Simulation summary

TcFe₅Al₄ (space group P4/mmm) by r²SCAN => E_form -0.17 eV/atom
Ca₂VO₄ (space group I4/mmm) by r2SCAN+U => E_form -3.02 eV/atom
WBe₈Ge₄Si₃P₁₆ (space group I-4) by r²SCAN => E_form -0.31 eV/atom
Ti₁₅Sn₈GeO₄₈ (space group C2) by r2SCANh => E_form -2.75 eV/atom